Calculated properties

Calculations on MnS8V4 (space group F-43m) with r2SCANh yield a r²SCANh bandgap E_g of 1.10 eV and a difference between the direct and fundamental band gaps (r2SCANh) of 0.02 eV.